Relaxed structures from a DFT study of an In vacancy near the interface of Al2O3 on In-terminated InP(001)

They can include metastable forms and reference structures, such as a clean host or a free molecule. Learned potentials proposed many of the starting structures, and made any amorphous part.

A periodic cell (Al58H2In55O98P48, net moment 1 μB), relaxed in r2SCAN:
261
Lattice="11.8136 0 0 0 11.8136 0 0.3338 0.4991 31.6408" pbc="T T T"
In 6.473 5.701 0.01
In 0.507 0.143 0.065
In 9.004 3.045 0.136
O 7.882 10.864 0.104
In 2.767 3.297 0.202
In 11.524 6.291 0.164
In 6.061 0.068 0.408
In 8.925 9.241 0.873
In 2.942 9.105 1.014
P 4.517 4.766 1.532
P 7.411 1.8 1.689
P 10.289 4.657 1.688
P 7.315 7.506 1.748
P 1.544 1.73 1.817
P 1.358 7.424 1.843
P 10.637 10.801 1.839
P 4.555 10.671 2.032
In 5.902 3.307 3.124
In 8.969 0.338 3.176
In 11.833 3.225 3.168
In 3.078 6.095 3.196
In 8.854 6.125 3.227
In 5.985 9.02 3.342
In 0.046 9.142 3.287
In 2.981 0.36 3.374
P 4.547 1.816 4.724
P 10.368 1.812 4.726
P 1.555 4.653 4.667
P 7.382 4.684 4.719
P 10.357 7.626 4.69
P 7.499 10.615 4.656
P 4.422 7.622 4.76
P 1.547 10.595 4.774
In 6.01 0.273 6.146
In 0.085 6.174 6.116
In 11.847 0.299 6.165
In 3.019 3.227 6.191
In 8.896 3.259 6.197
In 5.95 6.176 6.202
In 3.005 9.139 6.244
In 8.925 9.145 6.165
P 10.41 4.744 7.633
P 7.427 7.694 7.646
P 10.378 10.632 7.648
P 1.53 1.759 7.657
P 7.445 1.76 7.666
P 4.477 4.705 7.677
P 1.503 7.649 7.664
P 4.508 10.64 7.652
In 3.008 0.281 9.124
In 8.937 0.312 9.137
In 5.985 3.253 9.134
In 11.887 3.273 9.11
In 2.986 6.171 9.119
In 8.947 6.245 9.09
In 11.826 9.138 9.109
In 5.954 9.159 9.136
P 4.482 1.785 10.58
P 10.411 1.822 10.6
P 1.503 4.756 10.641
P 7.493 4.771 10.566
P 4.473 7.636 10.579
P 10.389 7.678 10.648
P 1.47 10.627 10.569
P 7.449 10.641 10.591
In 6.008 0.353 12.035
In 3.022 3.27 12.05
In 2.871 9.04 11.971
In 11.874 0.339 12.073
In 9.018 3.386 12.071
In 6 6.203 12.053
In 8.899 9.174 12.083
In 11.842 6.206 12.166
P 4.407 10.563 13.243
P 7.479 1.939 13.441
P 1.535 1.832 13.535
P 4.561 4.696 13.514
P 10.285 10.744 13.539
P 7.437 7.704 13.591
P 10.447 4.749 13.747
P 1.482 7.686 13.668
In 3.084 0.245 14.757
In 5.792 9.216 14.84
In 8.897 0.551 15.009
In 3.039 6.088 14.993
In 11.798 9.322 15.01
In 6.058 3.304 15.077
In 11.939 3.192 15.246
In 8.838 6.189 15.162
P 6.746 11.282 16.1
P 5.115 1.08 16.192
P 2.176 4.178 16.437
P 4.521 7.642 16.432
P 9.949 8.216 16.413
P 1.51 10.832 16.366
P 10.441 1.705 16.689
P 7.483 4.67 16.72
In 2.829 9.066 17.572
In 8.241 9.754 17.565
In 6.302 6.555 17.952
In 3.526 1.732 18.097
In 0.288 0.354 18.251
O 1.398 7.661 18.333
In 9.067 3.14 18.378
In 1.692 5.613 18.381
O 7.054 8.349 18.567
O 1.523 1.964 18.774
H 9.873 4.496 19.076
O 8.208 1.55 19.195
O 4.473 3.175 19.197
O 2.307 10.032 19.336
O 8.355 10.368 19.532
O 3.388 5.891 19.685
Al 1.004 8.568 19.828
O 3.866 0.639 19.854
O 0.778 4.564 19.936
O 6.036 5.825 19.936
O 11.165 9.258 19.945
Al 4.657 4.691 19.987
Al 6.84 9.365 20.056
O 5.212 9.93 20.078
O 11.47 11.721 20.145
Al 1.147 2.851 20.267
Al 3.682 10.726 20.324
Al 9.969 10.665 20.364
Al 4.374 2.126 20.848
O 11.876 7.106 20.795
Al 7.975 1.369 20.912
O 11.392 2.449 20.983
O 6.243 2.071 21.126
O 2.295 8.267 21.097
Al 3.116 6.77 21.198
O 2.6 2.886 21.28
O 9.526 0.442 21.427
Al 0.44 5.535 21.37
O 7.125 8.192 21.41
Al 6.191 6.666 21.547
O 4.772 3.962 21.598
Al 10.843 8.378 21.57
O 8.508 3.062 21.714
O 9.481 9.622 21.726
Al 11.324 0.779 21.844
O 3.007 10.624 22.024
Al 10.237 3.251 22.118
Al 6.707 3.593 22.129
O 2.119 5.603 22.129
O 7.299 11.857 22.127
O 4.546 6.845 22.174
O 10.897 4.902 22.336
O 4.276 1.085 22.399
O 6.914 5.382 22.54
O 1.194 0.903 22.564
Al 3.034 4.036 22.623
O 9.769 7.377 22.642
Al 2.085 9.204 22.623
Al 8.373 8.568 22.732
O 0.273 9.101 22.676
Al 5.965 0.97 22.81
Al 8.916 11.455 23.04
Al 2.801 12.108 23.011
O 10.809 11.483 23.333
O 10.935 2.302 23.444
O 6.46 2.611 23.574
Al 10.209 5.994 23.619
O 1.558 3.712 23.779
O 2.815 8.049 23.796
O 4.106 4.703 23.89
O 8.464 9.95 23.945
Al 0.987 2.026 23.973
Al 3.755 6.515 24.004
Al 11.739 10.216 24.04
O 7.527 7.66 24.057
O 8.757 1.087 24.168
Al 7.229 5.95 24.231
O 1.73 10.287 24.306
O 8.914 5.145 24.436
O 2.734 1.22 24.552
O 11.663 6.334 24.593
O 6.116 12.185 24.595
Al 7.261 1.701 24.824
Al 1.118 5.071 24.893
O 5.229 6.773 24.92
Al 10.236 1.583 25.081
Al 2.346 8.921 25.275
Al 8.104 8.906 25.345
O 12.018 1.412 25.427
Al 5.001 4.567 25.409
O 6.751 4.73 25.419
O 2.56 5.909 25.413
O 10.938 9.515 25.443
O 6.298 9.516 25.627
O 9.376 7.549 25.787
Al 8.471 4.087 25.905
Al 11.305 7.729 25.894
O 10.149 3.271 25.987
Al 3.654 1.38 26.061
O 4.572 2.954 26.141
Al 5.354 8.111 26.086
Al 6.038 11.202 26.066
O 7.752 2.469 26.277
O 1.191 8.261 26.412
O 3.677 8.702 26.392
O 9.686 0.428 26.497
O 0.988 4.247 26.474
O 4.528 11.794 26.746
O 8.538 9.685 26.943
Al 10.215 10.485 26.902
Al 0.719 0.939 27.002
O 4.464 5.297 27.048
Al 11.36 3.546 27.25
Al 2.581 5.047 27.162
O 11.049 6.49 27.209
O 12.03 11.138 27.245
O 2.357 1.413 27.312
Al 9.284 6.606 27.266
O 6.526 7.421 27.282
O 6.898 12.046 27.419
O 8.614 5.005 27.45
Al 8.387 1.252 27.596
Al 2.554 8.043 27.774
Al 4.785 3.611 27.903
O 11.512 1.957 28.062
O 1.894 6.379 28.136
Al 5.521 6.291 28.299
Al 7.625 8.818 28.294
O 3.04 3.756 28.391
O 10.778 9.397 28.436
Al 5.351 12.132 28.528
O 4.859 2.04 28.632
Al 12.049 6.092 28.565
O 4.118 7.512 28.575
O 6.135 4.588 28.668
O 8.815 7.436 28.695
O 6.068 9.66 28.666
O 8.561 2.639 28.786
O 11.627 4.393 28.833
Al 0.379 10.337 28.781
Al 3.041 1.885 28.939
Al 7.864 4.217 28.917
O 1.966 9.488 28.877
O 9.189 12.08 29.036
O 3.655 11.913 29.337
Al 10.627 1.193 29.424
Al 5.14 8.528 29.595
Al 9.996 8.37 29.695
O 11.444 7.077 29.813
O 8.453 9.508 29.81
O 6.096 7.069 29.95
O 11.772 11.687 29.905
Al 2.991 10.477 29.981
Al 8.009 11.182 29.991
O 6.416 12.012 30.015
O 1.735 2.133 30.163
Al 0.557 3.47 30.175
O 8.123 4.822 30.615
O 10.909 2.451 30.741
O 4.143 9.354 30.735
H 4.316 2.971 30.896
O 1.275 4.725 31.189
O 10.396 8.443 31.443
O 2.098 10.835 31.446

A periodic cell (Al58H2In55O98P48, charge +2, net moment 1 μB), relaxed in r2SCAN:
261
Lattice="11.8136 0 0 0 11.8136 0 0.3338 0.4991 31.6408" pbc="T T T"
In 0.518 0.136 0.056
In 8.986 3.022 0.128
O 7.897 10.846 0.099
In 2.756 3.29 0.196
In 11.502 6.269 0.154
In 6.059 0.016 0.416
In 8.915 9.213 0.885
In 2.938 9.069 0.992
P 4.517 4.736 1.541
P 7.409 1.753 1.7
P 10.28 4.621 1.691
P 1.547 1.705 1.818
P 1.353 7.389 1.838
P 7.312 7.47 1.768
P 10.645 10.757 1.849
P 4.553 10.618 2.049
In 5.886 3.253 3.136
In 8.959 0.273 3.196
In 11.808 3.173 3.183
In 3.052 6.043 3.213
In 8.841 6.066 3.247
In 0.035 9.083 3.309
In 2.964 0.308 3.382
In 5.971 8.96 3.372
P 4.525 1.76 4.749
P 1.531 4.594 4.694
P 7.37 4.616 4.742
P 10.351 7.553 4.72
P 7.498 10.537 4.698
P 10.358 1.742 4.753
P 4.412 7.55 4.789
P 1.539 10.534 4.795
In 5.983 0.195 6.17
In 11.828 0.219 6.205
In 2.983 3.158 6.234
In 8.862 3.167 6.23
In 5.926 6.09 6.242
In 11.867 6.089 6.177
In 8.911 9.043 6.223
In 2.988 9.067 6.275
P 1.506 1.674 7.71
P 7.409 1.665 7.708
P 4.451 4.624 7.729
P 10.374 4.631 7.685
P 1.498 7.57 7.703
P 7.416 7.571 7.712
P 10.371 10.535 7.699
P 4.499 10.554 7.694
In 2.999 0.199 9.174
In 8.886 0.185 9.177
In 5.926 3.136 9.189
In 11.823 3.145 9.183
In 2.973 6.105 9.187
In 8.893 6.073 9.185
In 11.833 9.046 9.174
In 5.94 9.057 9.183
P 1.492 10.546 10.642
P 4.454 1.675 10.689
P 10.339 1.666 10.67
P 1.478 4.647 10.657
P 7.432 4.569 10.691
P 4.473 7.563 10.67
P 10.371 7.551 10.653
P 7.412 10.526 10.672
In 5.989 0.241 12.147
In 2.95 3.174 12.118
In 5.955 6.062 12.135
In 2.932 9.027 12.083
In 8.904 9.034 12.108
In 11.805 11.997 12.143
In 8.864 3.069 12.227
In 11.825 6.091 12.174
P 4.423 10.56 13.524
P 1.392 1.776 13.576
P 4.452 4.611 13.625
P 7.52 7.489 13.642
P 1.48 7.607 13.638
P 10.371 10.456 13.597
P 10.322 4.62 13.655
P 7.457 1.557 13.794
In 5.757 8.852 14.756
In 2.865 12.044 14.906
In 5.927 3.152 15.122
In 2.912 6.065 15.059
In 11.697 3.134 15.194
In 11.723 8.948 15.178
In 9.006 6.064 15.285
In 8.868 11.682 15.267
P 4.329 1.62 16.411
P 1.328 10.727 16.393
P 4.518 7.541 16.494
P 1.335 4.788 16.584
P 10.274 1.532 16.675
P 7.396 4.584 16.724
P 10.32 7.597 16.861
In 8.573 9.567 17.311
In 2.999 9.226 17.488
In 2.866 3.166 17.692
In 8.268 2.499 17.956
In 6.362 6.567 17.98
P 5.287 0.365 18.099
In 0.296 0.461 18.206
O 6.679 1.033 18.161
O 1.509 8.02 18.37
O 7.168 8.399 18.405
In 0.347 6.314 18.497
O 1.468 2.061 18.808
O 4.409 3.393 19.074
O 2.624 10.27 19.323
O 8.556 10.397 19.299
O 4.429 0.686 19.478
H 8.761 2.179 19.608
O 3.394 6.045 19.639
Al 1.296 9.075 19.753
O 0.672 4.641 19.896
O 6.095 5.89 19.938
Al 7.083 9.389 19.914
Al 4.617 4.886 19.958
O 11.391 9.387 19.968
O 5.493 10.047 20.13
O 11.496 11.834 20.119
Al 1.085 2.96 20.27
Al 10.062 10.694 20.286
Al 3.972 10.806 20.37
Al 4.516 2.315 20.619
O 11.683 6.984 20.607
O 6.403 2.326 20.835
O 11.365 2.529 21.031
Al 8.018 1.539 21.134
Al 3.083 6.861 21.115
O 2.245 8.374 21.091
O 2.61 2.945 21.196
O 7.229 8.209 21.302
O 9.499 0.496 21.365
Al 0.432 5.546 21.39
O 4.784 4.008 21.519
Al 6.202 6.76 21.529
Al 10.927 8.392 21.481
O 9.516 9.604 21.572
Al 11.333 0.842 21.815
O 8.547 3.146 21.867
O 3.107 10.685 21.994
O 4.34 1.087 22.069
Al 6.67 3.702 22.088
O 2.107 5.68 22.094
O 4.533 6.928 22.118
O 7.273 12 22.126
Al 10.275 3.33 22.217
O 10.933 4.955 22.429
O 1.215 0.957 22.516
O 6.889 5.453 22.526
Al 3.034 4.094 22.557
O 9.851 7.437 22.627
Al 2.115 9.277 22.647
Al 8.441 8.583 22.651
O 0.299 9.093 22.656
Al 2.849 0.414 22.874
Al 5.888 0.933 22.874
Al 8.941 11.51 23.023
O 10.822 11.487 23.228
O 10.964 2.308 23.472
O 6.395 2.587 23.459
O 1.578 3.746 23.73
Al 10.215 6.086 23.673
O 4.131 4.742 23.818
O 2.86 8.103 23.778
O 8.501 9.985 23.847
Al 1.009 2.062 23.95
Al 3.793 6.563 23.944
O 7.567 7.706 23.981
Al 11.739 10.228 23.997
O 8.771 1.126 24.142
Al 7.196 6.011 24.224
O 1.731 10.306 24.269
O 2.865 1.271 24.434
O 8.908 5.202 24.435
O 6.098 0.403 24.593
O 11.703 6.395 24.602
Al 7.259 1.758 24.768
Al 1.147 5.115 24.861
O 5.288 6.806 24.856
Al 10.256 1.62 25.102
Al 8.142 8.944 25.277
Al 2.372 8.957 25.263
O 12.067 1.398 25.396
Al 4.99 4.585 25.367
O 6.742 4.718 25.352
O 2.603 5.935 25.366
O 10.95 9.558 25.416
O 6.33 9.543 25.567
O 9.408 7.574 25.73
Al 8.477 4.123 25.881
Al 11.341 7.773 25.89
Al 3.691 1.393 26.024
O 10.17 3.301 25.973
Al 5.383 8.14 26.048
O 4.592 2.97 26.098
Al 6.057 11.208 26.076
O 7.766 2.494 26.224
O 1.011 4.274 26.432
O 1.218 8.308 26.402
O 3.71 8.719 26.367
O 9.703 0.458 26.474
O 4.541 11.803 26.724
O 8.557 9.713 26.887
Al 10.235 10.512 26.89
Al 0.743 0.953 26.989
O 4.483 5.321 27.005
Al 2.601 5.072 27.133
Al 11.389 3.577 27.232
O 11.064 6.529 27.194
Al 9.299 6.636 27.224
O 6.544 7.438 27.239
O 12.041 11.158 27.239
O 2.384 1.434 27.26
O 8.613 5.04 27.419
O 6.913 12.073 27.402
Al 8.396 1.282 27.576
Al 2.583 8.068 27.761
Al 4.805 3.633 27.87
O 11.534 1.979 28.033
O 1.91 6.404 28.101
Al 7.641 8.848 28.249
O 3.059 3.775 28.35
Al 5.538 6.317 28.271
O 10.791 9.413 28.416
Al 12.068 6.124 28.548
Al 5.366 12.152 28.525
O 4.876 2.06 28.598
O 6.143 4.616 28.64
O 4.138 7.527 28.558
O 8.826 7.464 28.65
O 6.069 9.679 28.603
O 8.554 2.67 28.742
O 11.654 4.42 28.81
Al 0.398 10.344 28.768
Al 3.055 1.912 28.908
Al 7.871 4.247 28.895
O 1.992 9.508 28.861
O 9.206 12.112 29.016
O 3.665 11.941 29.319
Al 10.658 1.204 29.402
Al 5.164 8.552 29.569
Al 9.998 8.382 29.672
O 11.472 7.108 29.8
O 8.459 9.533 29.763
O 6.125 7.094 29.926
O 11.791 11.695 29.894
Al 3.014 10.499 29.969
Al 8.036 11.205 29.982
O 6.432 12.016 30.009
O 1.742 2.151 30.131
Al 0.558 3.483 30.16
O 8.122 4.82 30.606
O 10.909 2.464 30.715
O 4.174 9.379 30.716
H 4.305 2.996 30.866
O 1.267 4.727 31.193
O 10.348 8.404 31.432
O 2.115 10.833 31.437
In 6.8 6.199 31.633

A periodic cell (Al58H2In55O98P48, charge -2, net moment 1 μB), relaxed in r2SCAN:
261
Lattice="11.8136 0 0 0 11.8136 0 0.3338 0.4991 31.6408" pbc="T T T"
In 0.351 0.113 0.022
O 7.513 10.608 0.014
In 6.46 5.548 0.059
In 9.009 3.001 0.236
In 2.698 3.154 0.194
In 11.596 6.155 0.183
In 5.929 0.086 0.307
In 8.799 9.111 0.621
In 2.873 9.139 0.997
P 4.451 4.644 1.515
P 7.355 1.71 1.669
P 10.287 4.608 1.738
P 7.278 7.402 1.724
P 10.48 10.682 1.715
P 1.441 1.637 1.806
P 1.367 7.39 1.823
P 4.506 10.672 2.02
In 8.904 0.226 3.145
In 5.85 3.21 3.126
In 11.789 3.142 3.204
In 3.058 6.039 3.182
In 8.813 6.07 3.237
In 11.754 9.083 3.206
In 5.943 8.966 3.272
In 2.898 0.295 3.374
P 7.443 10.528 4.64
P 4.475 1.743 4.722
P 10.299 1.71 4.704
P 1.518 4.601 4.652
P 7.332 4.606 4.701
P 4.398 7.571 4.725
P 10.318 7.566 4.678
P 1.452 10.512 4.73
In 5.949 0.19 6.131
In 11.85 6.106 6.118
In 11.787 0.22 6.163
In 2.964 3.174 6.195
In 8.839 3.169 6.186
In 5.906 6.113 6.189
In 2.942 9.072 6.204
In 8.878 9.07 6.164
P 1.473 1.691 7.636
P 7.384 1.673 7.646
P 10.353 4.658 7.615
P 1.465 7.583 7.643
P 7.383 7.617 7.636
P 4.45 10.56 7.628
P 10.328 10.556 7.644
P 4.429 4.649 7.661
In 2.968 0.226 9.113
In 8.869 0.221 9.138
In 5.927 3.178 9.12
In 11.824 3.188 9.121
In 2.949 6.12 9.125
In 8.888 6.152 9.098
In 5.909 9.089 9.136
In 11.801 9.075 9.11
P 4.439 1.718 10.575
P 10.347 1.716 10.588
P 1.458 4.688 10.609
P 7.412 4.681 10.559
P 4.444 7.571 10.58
P 10.343 7.613 10.603
P 1.464 10.561 10.552
P 7.389 10.566 10.604
In 2.904 9.028 12
In 11.819 0.224 12.069
In 5.944 0.283 12.076
In 2.982 3.22 12.052
In 8.909 3.251 12.062
In 5.95 6.13 12.095
In 11.807 6.162 12.136
In 8.856 9.079 12.091
P 4.412 10.509 13.356
P 1.467 1.769 13.468
P 7.406 1.832 13.505
P 10.312 10.581 13.537
P 4.457 4.67 13.554
P 10.346 4.691 13.614
P 7.427 7.585 13.59
P 1.455 7.662 13.601
In 2.979 12.035 14.787
In 5.926 9.19 14.923
In 8.87 0.344 14.982
In 2.937 6.114 15.038
In 5.923 3.232 15.118
In 11.9 3.243 15.085
In 11.71 9.102 15.098
In 8.878 6.127 15.179
P 4.861 1.163 16.19
P 7.167 10.882 16.325
P 4.495 7.658 16.424
P 1.401 10.77 16.352
P 10.388 1.751 16.486
P 1.777 4.456 16.523
P 7.385 4.655 16.695
P 10.368 7.587 16.714
In 2.822 9.096 17.585
In 8.654 9.29 17.64
In 6.208 6.549 17.979
In 0.213 0.548 18.054
In 3.471 1.853 18.083
In 0.495 5.983 18.061
In 9.066 3.188 18.179
O 1.352 7.826 18.43
O 7.125 8.255 18.64
O 1.48 2.108 18.711
H 10.105 4.541 18.674
O 4.499 3.258 19.185
O 8.469 1.633 19.273
O 2.414 10.081 19.382
O 8.5 10.286 19.523
O 3.511 6.057 19.687
O 3.875 0.731 19.847
O 0.761 4.829 19.855
Al 1.08 8.739 19.916
Al 4.646 4.793 19.971
O 6.132 5.813 19.981
Al 6.925 9.404 20.021
O 11.436 11.919 19.967
Al 1.178 3.127 20.121
O 11.252 9.444 20.107
O 5.316 10.03 20.115
Al 3.77 10.813 20.328
Al 10.014 10.775 20.394
Al 4.429 2.229 20.782
O 11.441 2.685 20.895
O 11.858 7.26 20.872
Al 8.098 1.486 20.954
O 6.326 2.15 21.084
O 2.573 3.023 21.219
Al 3.18 6.879 21.152
O 2.307 8.365 21.207
Al 0.505 5.689 21.367
O 7.18 8.262 21.441
Al 6.231 6.733 21.543
O 9.7 0.505 21.551
Al 11.441 1.022 21.562
O 4.797 4.009 21.584
O 8.569 3.164 21.741
Al 10.887 8.54 21.683
O 9.519 9.803 21.871
Al 10.291 3.385 22.128
Al 6.721 3.676 22.096
O 2.172 5.717 22.131
O 3.071 10.719 22.063
O 7.404 11.95 22.093
O 4.593 6.963 22.205
O 4.329 1.215 22.341
O 10.964 5.025 22.343
O 1.168 0.926 22.505
O 6.96 5.445 22.54
Al 3.065 4.128 22.585
Al 6.029 1.055 22.729
O 9.803 7.505 22.726
Al 2.125 9.325 22.712
Al 8.37 8.653 22.789
O 0.298 9.288 22.772
Al 2.845 0.45 22.912
Al 8.971 11.475 23.108
O 10.991 2.341 23.369
O 6.474 2.689 23.542
Al 10.277 6.084 23.637
O 1.582 3.777 23.753
Al 0.977 2.093 23.931
O 4.139 4.802 23.854
O 2.853 8.141 23.866
O 10.708 11.603 23.859
Al 3.789 6.604 23.952
O 8.401 9.994 24.036
O 7.527 7.679 24.103
O 8.702 1.174 24.163
Al 7.376 5.946 24.203
Al 11.772 10.303 24.209
O 9.007 5.149 24.413
O 1.76 10.354 24.433
O 6.1 0.426 24.515
O 2.737 1.34 24.461
O 11.728 6.395 24.616
Al 7.223 1.776 24.817
Al 10.303 1.363 24.939
Al 1.162 5.102 24.896
O 5.182 6.791 25.02
O 12.068 1.501 25.434
Al 5.026 4.773 25.398
O 6.808 4.79 25.409
O 2.606 5.92 25.439
Al 8.11 8.897 25.413
Al 2.386 8.981 25.355
O 10.959 9.458 25.527
O 6.287 9.541 25.701
O 9.385 7.503 25.826
O 10.152 3.23 25.946
Al 8.527 4.047 25.888
Al 11.371 7.729 25.945
Al 3.62 1.521 25.989
Al 5.975 11.252 25.962
O 4.542 3.105 26.099
Al 5.361 8.128 26.165
O 7.696 2.476 26.324
O 1 4.286 26.48
O 1.25 8.268 26.472
O 3.715 8.779 26.477
O 9.682 12.179 26.488
O 4.488 11.909 26.65
Al 10.234 10.446 26.948
Al 0.704 0.971 27.008
O 8.578 9.618 27.03
Al 2.617 5.092 27.148
O 4.518 5.396 27.121
Al 11.357 3.515 27.195
O 11.123 6.471 27.22
O 12.053 11.153 27.241
O 2.34 1.51 27.265
Al 9.366 6.531 27.279
O 6.835 12.017 27.348
O 6.573 7.487 27.385
Al 8.368 1.156 27.537
O 8.68 4.939 27.457
Al 2.598 8.092 27.841
Al 4.809 3.694 27.866
O 11.474 1.95 28.069
O 1.982 6.404 28.174
Al 5.304 0.452 28.431
O 3.061 3.823 28.39
Al 5.579 6.314 28.375
Al 7.804 8.684 28.39
O 10.874 9.332 28.44
O 4.837 2.127 28.572
Al 0.323 6.046 28.556
O 4.21 7.635 28.632
O 6.222 4.574 28.654
O 8.758 2.543 28.772
O 11.626 4.371 28.803
O 8.943 7.318 28.753
Al 0.384 10.386 28.8
Al 3.02 1.966 28.891
Al 7.95 4.118 28.91
O 1.984 9.539 28.903
O 6.43 9.67 29.042
O 9.024 11.943 29.003
O 3.636 11.966 29.247
Al 10.378 1.254 29.361
Al 10.173 8.268 29.731
Al 5.252 8.555 29.722
O 11.592 7.035 29.822
O 8.704 9.405 29.924
Al 7.743 10.956 29.863
O 11.63 11.729 29.867
O 6.332 12.138 29.91
O 6.111 7.02 30.035
Al 3.018 10.545 29.965
O 1.725 2.147 30.133
Al 0.492 3.422 30.145
O 8.134 4.699 30.626
O 10.852 2.427 30.749
O 4.189 9.455 30.742
H 4.302 2.795 30.962
O 1.231 4.663 31.184
O 2.072 10.891 31.398
O 10.485 8.269 31.511
